DFT results

When the bond scission of adsorbed MoBr2 that gives MoBr* and Br* on molybdenum (111) is calculated with rev-vdW-DF2 (remark: this method missed its lab check; the saddle is mainly another motion than the bond's breaking), the activation barrier from the adsorbed reactant is 0.21 eV.
We ran optB88-vdW//rev-vdW-DF2 on the bond scission of adsorbed SiH2F2 that gives SiH2F* and F* on iridium (211) (remark: the same calculation in rev-vdW-DF2 missed its lab check; it probably has a faster way to split) and found that its activation barrier from the adsorbed reactant is 0.70 eV and its energy of the transition state relative to the gas-phase reactant is 0.32 eV.